Formula	Space group	System	Theory	γ$_{surf}$ [J/m²]
Rh(AsF6)F2	P-1	(001) surface	r2SCAN+rVV10	0.09